With dielectric-dependent r2SCAN hybrid on r2SCAN geometries, we obtain for S on Zn's site at the S core of the 30° Shockley partial in ZnS [F-43m] (Burgers vector 1/6⟨112⟩, line along ⟨110⟩, glide plane (111), core structure: glide set, unreconstructed, one defect per 15.2 Å of line) (remark: the same calculation in r2SCAN missed its lab check in Si; the clean core has a lower form, which was corrected for; the core shifts or is rebuilt, so it depends on the defects' spacing) a binding energy to the dislocation (positive if they attract, charge 0) of 1.41 eV.

Calculations on interstitial Zn at the P core of the 30° Shockley partial in AlP [F-43m] (Burgers vector 1/6⟨112⟩, line along ⟨110⟩, glide plane (111), core structure: glide set, with its core atoms paired along the line, one defect per 15.5 Å of line) with dielectric-dependent r2SCAN hybrid on r2SCAN geometries (remark: the same calculation in r2SCAN missed its lab check in Si) yield a binding energy to the dislocation (positive if they attract, Fermi level at mid-gap, charge 0 at the core and +2 in the bulk) of 2.10 eV.

Calculations on Cd on Si's site at the 90° Shockley partial in Si [Fd-3m] (Burgers vector 1/6⟨112⟩, line along ⟨110⟩, glide plane (111), core structure: glide set, with the single-period reconstruction, one defect per 15.4 Å of line) with r²SCAN (remark: this method missed its lab check) yield a binding energy to the dislocation (positive if they attract, Fermi level 0.08 eV above the valence band) of 1.38 eV and a binding energy to the dislocation (positive if they attract, Fermi level 0.59 eV above the valence band) of 1.09 eV.

Calculations on Sc on Ga's site at the threading edge (a-type) dislocation in GaN [P63mc] (Burgers vector 1/3⟨11-20⟩, line along [0001], glide plane (1-100), core structure: 5/7 ring, one defect per 10.4 Å of line) with r²SCAN (remark: this method missed its lab check in Si) yield a binding energy to the dislocation (positive if they attract, charge 0) of 1.00 eV.

Calculations on Ag on Ge's site at the 30° Shockley partial in Ge [Fd-3m] (Burgers vector 1/6⟨112⟩, line along ⟨110⟩, glide plane (111), core structure: glide set, with its core atoms paired along the line, one defect per 16.1 Å of line) with r²SCAN (remark: this method missed its lab check in Si) yield a binding energy to the dislocation (positive if they attract, charge -1) of 1.30 eV.

With HSE06 on r2SCAN geometries, we obtain for Mn on Al's site at the As core of the 30° Shockley partial in AlAs [F-43m] (Burgers vector 1/6⟨112⟩, line along ⟨110⟩, glide plane (111), core structure: glide set, with its core atoms paired along the line, one defect per 16.1 Å of line) (remark: the same calculation in r2SCAN missed its lab check in Si; includes the potential of a charged line, which depends on the cell) a binding energy to the dislocation (positive if they attract, charge -1) of 0.56 eV.

With HSE06 on r2SCAN geometries, we obtain for interstitial Ni at the Ga core of the Lomer edge dislocation in GaAs [F-43m] (Burgers vector 1/2⟨110⟩, line along ⟨110⟩, glide plane (001), core structure: 5/7 ring, one defect per 16.0 Å of line) (remark: the same calculation in r2SCAN missed its lab check in Si; may be much too strong, as the cell's other dislocations add to the shear; the crystal between the cell's cores is strongly sheared) a binding energy to the dislocation (positive if they attract, charge 0) of 0.57 eV.

Calculations on V on Au's site at the 1/2⟨110⟩ 60° dislocation in Au [Fm-3m] (b = 1/2⟨110⟩, line direction ⟨110⟩, slip plane (111), defect spacing of 8.7 Å along the line) with r2SCAN on PBEsol geometries (remark: this method missed its lab check in other metals; only the best place tried, as it's hardly bound or is repelled) yield a binding energy to the dislocation (positive if they attract) of 0.00 eV.